Simulation summary

Calculations on the (111) facet of α-aluminium (t_film = 11.7 Å) with MEAM (force field) yield an E_surf of 0.63 J/m^2. Experimentally, Al (Fm-3m) has a mean surface energy of 0.98 J/m².
Calculations on the (010) facet of Ta-W-Mo compound Ta2WMo2 (Fmmm) (t_film = 6.9 Å) with r2SCAN yield an E_surf of 2.98 J/m^2.